orthorhombic Rh1 Ru3 (Pmm2)
functional: DFT-r2SCAN
real permittivity ε′ at 633 nm: -3.3
imaginary permittivity ε″ at 633 nm: 56

monoclinic Nb2 P1 Rb1 Se10 (Pc)
functional: DFT-HSE06
calculated bandgap energy: 1.77 eV

triclinic Ag4 Al5 (P-1)
functional: DFT-r2SCAN
average partial charge on silver by Bader partitioning: -0.75 e
average partial charge on aluminum by Bader partitioning: 0.60 e

triclinic Cr1 Fe3 Mn2 O24 P6 (P1)
functional: r2SCAN+U
bulk modulus divided by modulus of rigidity: 2.77
longitudinal wave speed c$_{L}$: 7.57 km s⁻¹
transverse sound velocity: 3.74 km s⁻¹
average acoustic velocity: 4.20 km s⁻¹
θ$_{D}$: 545 K
lower limit of lattice thermal conductivity: 1.6 W/m-K

hexagonal In1 Pt3 (P6$_{3}$/mmc)
functional: DFT-r2SCAN
unscreened plasma frequency: 3.80 eV
RMS Fermi velocity: 3.26 ×10⁵ m/s
ρ$_{0λ}$ product: 12.6 ×10⁻¹⁶ Ω m²
ħω_p,min: 3.18 eV
ħω_p (max): 4.79 eV
best-axis ρλ: 8.71 ×10⁻¹⁶ Ω m²

C14H13BrO3 (P-1)
functional: r2SCAN+rVV10
conduction-band effective mass: 9.50 m_e

trigonal dichromium nitride (P-31m)
functional: DFT-r2SCAN
logarithmic volume derivative of the magnetic moment: 1.85
bulk modulus under hydrostatic loading: 178 GPa
experiment: bulk modulus = 275 GPa

rhombohedral Ag1 Au2 La4 Rh1 (R-3m)
functional: DFT-r2SCAN
D(E$_{F}$): 0.89 per eV per atom

monoclinic Ge3 S1 Se2 Y6 (C2/m)
functional: DFT-HSE06
calculated bandgap energy: 0.00 eV

monoclinic Cs2 S2 Si1 Te1 (C2/m)
functional: r2SCAN+rVV10
effective hole mass parallel to b: 0.67 m_e
hole effective mass at 18° from [101]: 2.4 m_e
hole effective mass at 6° from [10−1]: 10 m_e

Mg8Al3 (P-1)
functional: DFT-r2SCAN
shear modulus: 21.0 GPa
Young's modulus: 54.8 GPa
Poisson's ratio σ: 0.30
density: 1.97 g cm⁻³
bulk modulus under hydrostatic loading: 46.5 GPa
A$_{U}$: 0.33

cubic C4 Hf1 Zr3 (Pm-3m)
functional: DFT-r2SCAN
remark: metallic, and in good metals electrons carry most of the heat
electronic contribution to the thermal conductivity at room temperature (Wiedemann–Franz law): 40 W/m-K
bulk modulus divided by modulus of rigidity: 1.32
longitudinal wave speed c$_{L}$: 7.66 km s⁻¹
transverse sound velocity: 4.70 km s⁻¹
average acoustic velocity: 5.19 km s⁻¹
θ$_{D}$: 658 K
lower limit of lattice thermal conductivity: 1.7 W/m-K

LiGaThCl6 (P-31c)
functional: r2SCAN+rVV10
conduction-band density-of-states effective mass: 31 m_e
effective DOS N$_{c}$ (T = 300 K): 4.2e+21 cm^-3
energy of the next conduction band above the lowest one: 0.00 eV
hole mass: 0.98 m_e
hole DOS effective mass: 0.93 m_e
hole effective density of states (Nv) at room temperature: 2.3e+19 cm^-3

LiSrAl3N4 (P-1)
functional: DFT-r2SCAN
elastic constant C$_{44}$: 97.5 GPa
elastic constant C$_{55}$: 101 GPa
elastic constant C$_{66}$: 110 GPa
elastic constant C$_{14}$: -1.2 GPa
elastic constant C$_{15}$: 13.1 GPa
elastic constant C$_{16}$: 0.4 GPa

MnWO3F2 (Cmcm)
functional: r2SCAN+U
average partial charge on manganese by Bader partitioning: 1.67 e
average partial charge on tungsten by Bader partitioning: 3.22 e
average partial charge on oxygen by Bader partitioning: -1.10 e
average partial charge on fluorine by Bader partitioning: -0.80 e

tetragonal Ga1 La2 Ni3 Sn4 (P-4m2)
functional: DFT-r2SCAN
real permittivity ε′ at 633 nm: 1.6
imaginary permittivity ε″ at 633 nm: 16